First-principles data

a shorted capacitor of polar (Pca21) Hf0.5Zr0.5O2 (001) between O-ended RuO2(100) electrodes, 8 cation planes thick, ordered alloy, rutile RuO2 strained to fit the film, abrupt single-domain model, polarization counted from cubic fluorite, with 1 O added for each outermost cation at its top interface, polarized away from the top interface, at the interface that the polarization points away from | r2SCAN+rVV10 (remark: not checked against measurements; the film reconstructed here) | areal density of O(film)–O(electrode) contacts: 3.8 per nm² | shortest interatomic distance between oxygen in the film and oxygen in the electrode: 1.41 Å | average O(film)–O(electrode) contact distance: 1.42 Å | areal number density of film O to electrode Ru contacts: 7.6 per nm² | shortest distance from a film oxygen atom to an electrode ruthenium atom: 1.78 Å | average O(film)–Ru(electrode) bond length: 1.93 Å